First-principles data

With HSE06, we obtain for interstitial O in amorphous In-Ga-Zn oxide (In:Ga:Zn = 2:1:1) (remark: a learned potential made the glass; not checked against measurements, and a related check on crystals missed) a standard deviation over sites of the transition level above valence band (0/-2) of 0.18 eV.